Computed values

crystal, symmetry, case, theory, remark, surface energy γ [J/m2]
alpha-Zr₂N₂S(112̄0) surface, -, 7.2-Å-thick slab, LDA, doubtful: it includes the strain energy of another functional's geometry, 1.87
ScNb₂O₆(010) surface, "P2₁/c, monoclinic", 7.1-Å-thick slab, r²SCAN, -, 1.02
PuCoC₂(010) surface, "Amm2, orthorhombic", 11.2-Å-thick slab, rVV10, doubtful, 2.30
MnAgAl2, P4/mmm, "(110) surface, 9.8 Å film", MS-B86bl, doubtful: it includes the strain energy of another functional's geometry, 1.44
RuP₃(001) surface, "P1̄, triclinic", 3.6-Å-thick slab, r²SCAN, -, 1.47
SrPt₂InSb(010) surface, "P2₁/m, monoclinic", 6.8-Å-thick slab, PET-OMat-S (machine-learned potential), -, 0.69
NbW₆Mo₅(001) surface, "Immm, orthorhombic", 6.7-Å-thick slab, PET-OMAD-S (machine-learned potential), -, 3.33
CaSc₄Ga₅(110) surface, "P4/mmm, tetragonal", 9.5-Å-thick slab, r²SCAN, -, 1.07
Sr₂CdO₃(100) surface, "Immm, orthorhombic", 10.6-Å-thick slab, r²SCAN, -, 1.33
BaGa(100) surface, "I4/mmm, tetragonal", 3.7-Å-thick slab, rVV10+SOC, doubtful: it includes the strain energy of another functional's geometry, 0.74
Cd₂Hg₃Te₅(100) surface, "Imm2, orthorhombic", 6.9-Å-thick slab, r²SCAN, -, 0.21
Rb₂VCl₃F(100) surface, "Immm, orthorhombic", 10.5-Å-thick slab, MACE-MPA-0 (machine-learned potential), not the ground state, 0.22
TlAsTe₂(112̄0) surface, "R3m, rhombohedral", 10.4-Å-thick slab, LDA, doubtful: it includes the strain energy of another functional's geometry, 0.39
Mg₄RhAu₂Ag(112̄0) surface, "R3̄m, rhombohedral", 6.8-Å-thick slab, GGA-PBEsol, -, 1.11
In2CuAu3Sn3, P3m1, "(11-20) surface, 9.2 Å film", GGA-PBEsol, -, 0.61
Zr2Nb, P4/nmm, "(001) surface, 11.3 Å film", GGA-PBEsol, -, 1.61